Relaxed structures from a DFT study of interstitial Ag at the Zn core of the 30° Shockley partial in ZnS (F-43m)

They can include metastable forms and reference structures, such as a clean host or a free molecule. Learned potentials proposed many of the starting structures, and made any amorphous part.

The defect in the dipole's cell (AgS288Zn288, charge -1), relaxed in r2SCAN:
577
Lattice="20.4859 -18.6917 0.9476 19.2474 18.6917 -1.1336 0 0 15.2456" pbc="T T T"
Zn 12.672 9.664 -0.455
Zn 25.904 9.762 -0.526
S 25.896 12.073 -0.484
S 21.556 5.83 -0.368
Zn 17.108 6.575 -0.366
Zn 23.742 6.629 -0.429
S 17.101 8.917 -0.396
S 23.714 8.952 -0.442
Zn 19.301 9.706 -0.393
S 12.699 12.015 -0.446
S 19.316 12.042 -0.37
Zn 14.911 12.798 -0.378
Zn 21.519 12.844 -0.4
Zn 21.622 3.5 -0.286
S 21.554 15.174 -0.332
Zn 17.18 15.937 -0.289
S 24.016 -0.399 -0.088
Zn 19.604 0.383 -0.096
Zn 26.198 0.4 -0.093
Zn 12.992 0.323 -0.024
Zn 17.557 -2.732 0.091
Zn 24.192 -2.73 0.11
S 15.389 -3.523 0.169
S 28.76 -3.423 0.206
Zn 28.74 -5.797 0.307
S 13.265 -6.659 0.361
Zn 11.036 -2.736 0.392
Zn 8.857 -5.842 0.559
S 8.84 -3.545 0.643
S 35.448 -3.549 0.646
Zn 31.022 -2.753 0.584
Zn 4.518 -2.707 0.747
S 37.78 -0.415 0.767
Zn 35.599 0.369 0.812
Zn 29.301 0.599 0.753
S 4.586 -0.374 0.853
Zn 2.426 0.41 0.92
S 31.35 -0.472 1.013
Zn 9.139 0.303 0.965
S 35.745 2.704 0.994
Zn 4.836 3.516 1.098
S 9.326 2.672 1.222
Zn 31.434 3.582 1.152
S 31.452 5.893 1.197
Zn 7.123 6.591 1.255
S 29.262 2.872 1.404
S 11.562 5.755 1.415
Zn 27.026 6.69 1.356
S 27.009 8.998 1.372
Zn 24.812 12.87 1.431
Zn 11.573 3.367 1.462
Zn 24.917 3.526 1.526
S 18.241 5.819 1.546
S 24.855 5.851 1.472
Zn 13.767 6.535 1.494
Zn 20.433 6.605 1.532
S 13.78 8.892 1.458
S 20.413 8.937 1.51
Zn 15.985 9.677 1.507
Zn 22.608 9.736 1.466
S 16.012 12.022 1.525
S 22.611 12.062 1.497
Zn 18.219 12.815 1.54
S 16.119 2.703 1.603
S 22.746 2.72 1.624
Zn 18.302 3.482 1.625
S 18.268 15.152 1.608
Zn 20.479 15.961 1.583
S 20.728 -0.4 1.822
S 27.39 -0.354 1.816
Zn 16.311 0.369 1.815
Zn 22.895 0.392 1.793
S 14.166 -0.417 1.886
S 23.087 -15.944 2.032
S 18.687 -3.509 2.004
S 25.365 -3.484 2.026
Zn 20.869 -2.73 1.981
Zn 18.699 -15.181 2.067
S 18.764 -12.847 2.135
S 25.377 -12.829 2.121
Zn 20.969 -12.056 2.106
S 20.989 -9.718 2.123
Zn 23.195 -8.942 2.127
S 23.19 -6.6 2.089
Zn 18.744 -5.836 2.091
Zn 25.396 -5.83 2.123
Zn 14.26 -2.734 2.07
Zn 27.566 -2.674 2.061
Zn 14.406 -12.05 2.222
S 27.624 -9.739 2.194
Zn 16.584 -8.942 2.171
S 16.557 -6.621 2.151
S 29.851 -6.613 2.226
S 14.395 -9.737 2.257
Zn 29.838 -8.981 2.281
Zn 12.159 -5.874 2.274
S 12.125 -3.587 2.261
Zn 9.971 -8.939 2.397
S 9.954 -6.634 2.448
Zn 32.083 -5.907 2.406
S 32.136 -3.565 2.487
S 5.58 -3.505 2.639
Zn 34.36 -2.773 2.562
Zn 7.796 -2.696 2.569
Zn 38.886 0.391 2.679
S 1.326 -0.392 2.818
S 7.836 -0.389 2.751
S 34.566 -0.437 2.752
Zn 5.708 0.407 2.763
Zn 32.429 0.413 2.848
Zn 34.704 3.516 2.917
S 5.932 2.747 3.004
S 32.508 2.732 3.035
Zn 8.203 3.434 3.113
Zn 30.344 6.672 3.107
Zn 28.14 3.647 3.249
S 8.222 5.806 3.168
S 28.132 5.944 3.261
Zn 10.448 6.541 3.303
S 10.457 8.912 3.253
Zn 25.901 9.77 3.284
S 25.894 12.08 3.327
S 12.763 2.663 3.41
S 14.91 5.796 3.411
S 21.552 5.835 3.44
Zn 17.107 6.575 3.444
Zn 23.735 6.637 3.371
S 17.101 8.917 3.415
S 23.711 8.959 3.367
Zn 12.673 9.661 3.358
Zn 19.302 9.707 3.416
S 12.703 12.013 3.367
S 19.317 12.042 3.441
Zn 14.916 12.789 3.435
Zn 21.52 12.844 3.41
S 19.44 2.715 3.543
S 26.013 2.754 3.458
Zn 14.951 3.447 3.487
Zn 21.616 3.506 3.512
S 21.556 15.174 3.479
Zn 17.19 15.931 3.524
Zn 26.176 0.434 3.618
S 10.93 -0.545 3.698
S 17.443 -0.403 3.735
S 24.028 -0.393 3.717
Zn 19.605 0.387 3.709
Zn 12.989 0.324 3.785
Zn 21.998 -15.168 3.941
S 22.013 -3.498 3.898
Zn 17.559 -2.729 3.901
Zn 24.208 -2.727 3.905
S 19.784 -15.964 3.966
S 22.066 -12.828 4.008
Zn 17.684 -12.055 4.049
Zn 24.282 -12.055 4.025
S 24.307 -9.707 4.037
Zn 19.885 -8.942 4.029
S 19.868 -6.609 3.998
S 26.531 -6.59 4.042
Zn 22.063 -5.834 3.986
S 15.391 -3.52 3.98
S 28.76 -3.438 4.015
S 15.487 -12.851 4.118
S 17.688 -9.727 4.072
Zn 26.523 -8.949 4.089
Zn 15.44 -5.837 4.059
Zn 28.744 -5.814 4.111
Zn 13.287 -8.96 4.17
S 13.266 -6.656 4.172
Zn 11.034 -2.735 4.202
S 11.08 -9.712 4.292
Zn 8.856 -5.839 4.369
Zn 31.002 -2.78 4.364
S 35.458 -3.56 4.46
S 8.839 -3.542 4.454
Zn 4.519 -2.706 4.558
S 37.817 -0.421 4.593
S 4.589 -0.373 4.664
S 31.211 -0.416 4.69
Zn 2.429 0.411 4.731
Zn 35.657 0.381 4.65
Zn 9.137 0.304 4.776
S 35.766 2.712 4.816
Zn 4.837 3.517 4.909
Zn 31.478 3.596 4.937
S 9.326 2.673 5.034
S 31.446 5.895 5.004
Zn 29.271 0.635 5.062
Zn 7.124 6.592 5.066
S 29.26 2.876 5.157
S 11.562 5.756 5.226
Zn 27.015 6.705 5.162
S 27.006 9.007 5.184
Zn 24.811 12.873 5.243
Zn 11.574 3.367 5.275
Zn 24.879 3.557 5.326
S 24.844 5.872 5.282
Zn 13.768 6.533 5.307
Zn 20.429 6.609 5.341
S 13.782 8.89 5.27
S 20.411 8.94 5.322
Zn 15.987 9.673 5.32
Zn 22.606 9.74 5.277
S 16.016 12.017 5.34
S 22.61 12.065 5.31
S 16.115 2.703 5.413
S 22.729 2.724 5.433
Zn 18.296 3.485 5.432
S 18.238 5.821 5.356
Zn 18.223 12.811 5.353
S 18.273 15.148 5.422
Zn 20.484 15.958 5.397
S 20.729 -0.398 5.629
S 27.338 -0.383 5.592
Zn 16.304 0.37 5.62
Zn 22.891 0.4 5.592
S 14.161 -0.417 5.695
S 23.087 -15.943 5.843
S 18.69 -3.507 5.814
S 25.364 -3.483 5.839
Zn 20.872 -2.729 5.788
Zn 18.718 -15.174 5.884
S 18.77 -12.842 5.949
S 25.378 -12.827 5.932
Zn 20.975 -12.052 5.918
S 20.992 -9.715 5.935
Zn 23.197 -8.94 5.938
S 23.191 -6.597 5.901
Zn 18.745 -5.835 5.901
Zn 25.397 -5.837 5.934
Zn 14.258 -2.734 5.88
Zn 27.576 -2.744 5.878
Zn 14.408 -12.048 6.03
S 27.625 -9.736 6.004
Zn 16.585 -8.941 5.982
S 16.559 -6.62 5.962
S 29.856 -6.615 6.036
S 14.393 -9.736 6.067
Zn 29.842 -8.985 6.092
Zn 12.158 -5.873 6.085
S 12.123 -3.586 6.072
Zn 9.97 -8.934 6.209
Zn 32.084 -5.893 6.208
S 9.953 -6.631 6.259
S 32.127 -3.535 6.277
Zn 34.365 -2.776 6.362
Zn 7.796 -2.695 6.381
S 5.58 -3.503 6.451
S 34.514 -0.43 6.53
Zn 38.908 0.394 6.502
S 1.341 -0.395 6.634
S 7.837 -0.388 6.563
Zn 5.708 0.407 6.576
Zn 32.379 0.42 6.583
Zn 34.701 3.518 6.726
S 5.932 2.747 6.816
S 32.491 2.732 6.833
Zn 8.203 3.434 6.924
Zn 30.349 6.675 6.923
Zn 28.12 3.657 7.048
S 8.222 5.806 6.979
S 28.134 5.943 7.055
Zn 10.448 6.54 7.115
S 10.457 8.913 7.065
Zn 25.898 9.775 7.098
S 25.894 12.083 7.139
S 12.764 2.664 7.223
S 14.911 5.795 7.224
Zn 23.724 6.646 7.188
S 17.102 8.915 7.23
S 23.708 8.965 7.18
Zn 12.672 9.666 7.166
Zn 19.303 9.705 7.232
S 12.7 12.021 7.169
Zn 14.916 12.791 7.243
Zn 21.521 12.843 7.225
S 25.995 2.784 7.252
Zn 14.953 3.446 7.301
Zn 21.598 3.513 7.322
S 21.545 5.839 7.251
Zn 17.109 6.574 7.259
S 19.318 12.04 7.256
S 21.556 15.173 7.294
Zn 17.189 15.933 7.332
Zn 26.122 0.495 7.374
S 19.428 2.715 7.351
S 10.932 -0.544 7.512
S 17.428 -0.407 7.54
S 24.022 -0.395 7.522
Zn 19.584 0.387 7.506
Zn 12.991 0.323 7.599
S 22.01 -3.498 7.709
Zn 17.555 -2.732 7.71
Zn 24.204 -2.736 7.721
S 19.792 -15.963 7.784
Zn 22.005 -15.167 7.756
S 22.067 -12.828 7.821
Zn 24.284 -12.056 7.837
S 24.307 -9.709 7.848
Zn 19.883 -8.944 7.841
S 19.865 -6.611 7.81
Zn 22.061 -5.837 7.799
S 15.387 -3.523 7.79
S 28.763 -3.453 7.83
S 15.48 -12.852 7.929
Zn 17.681 -12.057 7.86
S 17.685 -9.729 7.883
Zn 26.523 -8.955 7.901
S 26.529 -6.593 7.855
Zn 15.438 -5.839 7.869
Zn 28.746 -5.838 7.924
Zn 13.286 -8.961 7.982
S 13.264 -6.657 7.983
Zn 11.035 -2.735 8.015
S 11.078 -9.713 8.102
Zn 8.856 -5.838 8.182
Zn 31.006 -2.775 8.172
S 35.456 -3.557 8.263
S 8.839 -3.542 8.267
Zn 4.52 -2.707 8.372
S 37.797 -0.418 8.391
Zn 35.631 0.382 8.438
S 4.591 -0.374 8.48
S 31.203 -0.408 8.451
Zn 9.138 0.305 8.588
Zn 2.433 0.41 8.55
S 35.752 2.71 8.624
Zn 4.838 3.515 8.722
S 9.326 2.673 8.845
Zn 31.469 3.589 8.757
S 31.44 5.888 8.816
Zn 29.266 0.662 8.85
S 29.237 2.892 8.94
Zn 7.124 6.589 8.877
S 11.562 5.757 9.038
Zn 27.013 6.699 8.973
S 27.005 9.002 8.99
Zn 11.574 3.368 9.087
S 24.839 5.871 9.089
Zn 13.767 6.537 9.118
S 13.779 8.895 9.08
S 20.412 8.936 9.137
Zn 15.985 9.677 9.132
Zn 22.607 9.737 9.096
S 22.611 12.062 9.124
Zn 24.812 12.871 9.058
S 16.118 2.701 9.228
S 22.71 2.725 9.234
Zn 24.858 3.56 9.157
S 18.241 5.817 9.172
Zn 20.431 6.605 9.162
S 16.01 12.023 9.152
Zn 18.219 12.814 9.165
S 18.266 15.152 9.234
Zn 20.478 15.959 9.209
Zn 18.301 3.481 9.253
S 20.688 -0.408 9.423
S 27.302 -0.403 9.375
Zn 16.309 0.367 9.437
Zn 22.836 0.403 9.381
S 14.164 -0.418 9.509
S 18.68 -3.514 9.623
Zn 20.86 -2.736 9.6
S 23.089 -15.944 9.659
Zn 18.709 -15.177 9.696
S 25.377 -12.83 9.744
Zn 20.971 -12.057 9.73
S 20.987 -9.72 9.746
S 23.184 -6.605 9.713
Zn 18.739 -5.841 9.712
S 25.345 -3.497 9.658
Zn 27.557 -2.815 9.691
Zn 14.258 -2.736 9.693
S 18.764 -12.845 9.76
Zn 14.403 -12.051 9.846
S 27.625 -9.74 9.815
Zn 16.58 -8.946 9.794
Zn 23.193 -8.949 9.751
S 16.553 -6.625 9.773
Zn 25.389 -5.853 9.751
S 14.389 -9.74 9.879
Zn 29.841 -8.99 9.905
S 29.854 -6.619 9.852
Zn 12.158 -5.875 9.897
S 12.124 -3.588 9.884
Zn 9.969 -8.938 10.024
Zn 32.084 -5.898 10.017
S 9.953 -6.635 10.071
S 32.129 -3.543 10.074
Zn 34.367 -2.775 10.171
Zn 7.797 -2.696 10.194
S 5.581 -3.505 10.265
S 34.525 -0.434 10.322
Zn 38.884 0.39 10.312
S 1.324 -0.393 10.444
S 7.838 -0.389 10.376
Zn 5.71 0.407 10.39
Zn 32.386 0.399 10.411
Zn 34.676 3.508 10.54
S 5.933 2.746 10.629
S 32.472 2.719 10.646
Zn 8.204 3.434 10.737
Zn 30.338 6.66 10.746
S 8.222 5.806 10.791
Zn 28.102 3.635 10.883
S 28.122 5.932 10.857
Zn 10.448 6.541 10.927
S 10.456 8.913 10.879
Zn 25.902 9.764 10.912
S 12.764 2.663 11.034
S 25.969 2.755 11.046
S 14.911 5.796 11.035
Zn 23.736 6.633 11.014
S 17.101 8.916 11.04
S 23.712 8.955 10.995
Zn 12.67 9.669 10.978
Zn 19.302 9.706 11.044
S 12.695 12.024 10.983
S 25.895 12.075 10.951
Zn 21.519 12.843 11.037
Zn 14.953 3.446 11.113
S 21.553 5.83 11.068
Zn 17.109 6.574 11.071
S 19.316 12.041 11.066
Zn 14.911 12.798 11.057
S 21.554 15.173 11.105
Zn 17.178 15.935 11.146
Zn 26.002 0.459 11.231
S 19.439 2.71 11.17
Zn 21.615 3.501 11.154
S 10.933 -0.546 11.324
S 23.905 -0.422 11.295
Ag 28.997 -0.43 11.303
Zn 19.601 0.381 11.336
S 17.438 -0.407 11.358
Zn 12.992 0.323 11.412
S 21.987 -3.516 11.519
Zn 17.555 -2.734 11.524
Zn 24.18 -2.746 11.549
S 19.782 -15.966 11.595
Zn 21.997 -15.171 11.567
S 22.063 -12.832 11.632
Zn 24.28 -12.061 11.649
S 19.855 -6.621 11.621
Zn 22.049 -5.85 11.613
S 15.387 -3.525 11.602
S 15.473 -12.86 11.74
Zn 17.672 -12.064 11.672
S 17.678 -9.736 11.695
S 24.304 -9.714 11.66
Zn 19.876 -8.952 11.653
Zn 26.521 -8.961 11.713
S 26.526 -6.602 11.668
Zn 28.744 -5.851 11.746
Zn 15.436 -5.842 11.682
S 28.767 -3.455 11.66
Zn 13.282 -8.967 11.796
S 13.262 -6.662 11.795
Zn 11.036 -2.737 11.827
S 11.075 -9.723 11.914
Zn 8.856 -5.841 11.994
Zn 31.078 -2.78 12.006
S 8.84 -3.545 12.078
S 35.443 -3.55 12.082
Zn 4.518 -2.707 12.183
S 37.776 -0.416 12.206
S 4.587 -0.374 12.289
S 31.246 -0.432 12.263
Zn 35.6 0.374 12.264
Zn 9.139 0.304 12.4
Zn 2.426 0.409 12.358
S 35.738 2.706 12.435
Zn 4.836 3.514 12.533
Zn 31.4 3.551 12.577
S 31.438 5.869 12.628
S 9.327 2.672 12.657
S 29.199 2.876 12.733
Zn 7.123 6.589 12.69
S 11.562 5.756 12.85
Zn 27.027 6.68 12.793
S 27.009 8.989 12.804
Zn 11.574 3.367 12.898
S 24.855 5.845 12.909
Zn 13.767 6.536 12.928
S 13.779 8.894 12.89
S 20.413 8.935 12.947
Zn 15.984 9.678 12.942
Zn 22.608 9.735 12.906
S 22.611 12.06 12.934
Zn 24.812 12.869 12.868
S 16.12 2.701 13.039
Zn 24.91 3.522 13.003
S 18.242 5.817 12.982
Zn 20.434 6.603 12.973
S 16.009 12.024 12.961
Zn 18.217 12.815 12.975
S 18.264 15.152 13.043
Zn 20.476 15.959 13.019
S 27.063 -0.456 13.106
S 22.741 2.714 13.062
Zn 18.303 3.48 13.064
Zn 22.885 0.388 13.243
S 14.166 -0.418 13.321
S 20.717 -0.405 13.257
Zn 16.311 0.367 13.25
S 18.68 -3.514 13.437
Zn 20.862 -2.735 13.417
S 23.087 -15.945 13.468
Zn 18.694 -15.182 13.506
Zn 20.965 -12.063 13.541
S 23.173 -6.619 13.524
Zn 18.738 -5.842 13.526
S 25.319 -3.53 13.467
Zn 27.519 -2.756 13.521
Zn 14.259 -2.736 13.505
S 18.759 -12.85 13.571
S 25.376 -12.83 13.555
S 20.982 -9.727 13.558
S 27.623 -9.74 13.628
Zn 23.187 -8.958 13.563
Zn 16.577 -8.949 13.607
S 16.552 -6.628 13.585
Zn 25.377 -5.867 13.566
Zn 14.391 -12.062 13.659
S 14.387 -9.747 13.691
Zn 29.839 -8.987 13.721
S 29.852 -6.617 13.672
Zn 12.157 -5.877 13.709
S 12.124 -3.589 13.696
Zn 29.082 0.748 13.713
Zn 9.97 -8.942 13.835
Zn 32.082 -5.901 13.839
S 9.953 -6.638 13.882
S 32.131 -3.554 13.926
Zn 34.355 -2.757 13.994
Zn 7.796 -2.697 14.004
S 5.581 -3.506 14.075
S 34.467 -0.417 14.144
Zn 38.882 0.39 14.117
S 7.837 -0.39 14.186
Zn 5.709 0.406 14.199
S 1.322 -0.393 14.253
Zn 32.273 0.388 14.31
S 5.932 2.746 14.439
Zn 34.656 3.499 14.351
S 32.453 2.717 14.467
Zn 8.203 3.433 14.548
Zn 30.346 6.664 14.55
S 8.221 5.805 14.603
Zn 28.197 3.634 14.731
S 28.136 5.937 14.69
Zn 10.447 6.54 14.738
S 10.457 8.911 14.69
S 12.764 2.663 14.845
S 14.911 5.796 14.845
S 26.045 2.729 14.889
Zn 14.953 3.447 14.923
S 19.443 2.712 14.981
S 10.933 -0.545 15.134
S 17.441 -0.405 15.171
S 21.998 -3.506 15.333
S 19.782 -15.966 15.402
Zn 21.996 -15.17 15.377
S 22.064 -12.831 15.443
S 19.86 -6.617 15.433
Zn 22.055 -5.842 15.424
Zn 17.67 -12.065 15.483
Zn 24.281 -12.058 15.46
S 17.68 -9.736 15.506
S 24.306 -9.712 15.472
Zn 26.523 -8.953 15.526
Zn 19.877 -8.949 15.465
S 26.531 -6.595 15.479
Zn 15.438 -5.839 15.494
S 15.473 -12.864 15.551
Zn 13.286 -8.964 15.606
S 11.081 -9.718 15.725
